Compound, Symmetry, System, Theory, Remark, Theoretical largest eigenvalue gap in the neighborhood of the Fermi level [eV], Theoretical gap between the highest occupied and lowest unoccupied levels [eV]
InGa6AlN8, "F-43m, cubic", "neutral N monovacancy (V(N)) (next to 3 Ga and 1 In), 32 atoms per supercell", DFT (LDA), "doubtful: the moment doesn't fit the electron count, so bands are partly filled on this k-mesh", 1.701, 0.000
Ag4SSe, "P4mm, tetragonal", -, DD-r2SCANH, -, 1.418, 1.418